Computed values

We ran HSE on a (0001) surface slab of Co2 Fe2 Ge1 (about 12 Å thick (on the ordered crystal's own axes), with Ru for the outermost Fe) and found that its net magnetic moment μ is 1.73 Bohr magnetons per atom.

We ran MACE-MPA-0 (machine-learned potential) on a neutral Ge vacancy (3-fold site) in Sr2Au2Ge3 (P21/m) (28-atom cell, from the pure elements) and found that its ΔE_f is 0.58 eV.

We ran r2SCAN+D3(BJ)-ATM on the (101) facet of tetragonal Au2 In1 Mg3 (P4/mmm, No. 123) (9.4 Å film) (remark: doubtful) and found that its mean density of states in a window of roughly ±0.2 eV centred on E_F is 0.314 states/eV per atom.

When Nb2Ge (I4/mcm) is calculated with rev-vdW-DF2, the mean density of states in a window of roughly ±0.4 eV centred on E_F is 0.728 states/eV per atom.

When a neutral Zn vacancy (site 1 of 2) in CdZnS2 (Pmm2) (24-atom cell, from the pure elements) is calculated with GGA-PBEsol (remark: doubtful), the ΔE_f is 4.10 eV.

We ran GGA-PBEsol on V_S (q = 0) in trigonal Eu2 O2 S1 (P-3m1, No. 164) (30-atom cell, from the pure elements) and found that its ΔE_f is 1.19 eV.

We ran HSE on the (110) facet of monoclinic Ni1 Rh1 Y4 (C2/c, No. 15) (12.4 Å film) and found that its vacuum work function is 3.24 eV.

When Ba substituting for Hf in 1T-HfS2 (P-3m1) (1 in 9) is calculated with r2SCAN+rVV10, the average distance from the dopant site to its 6 nearest neighbors is 3.139 Å and the atomic volume change ΔΩ/Ω_0 is 4.646 %.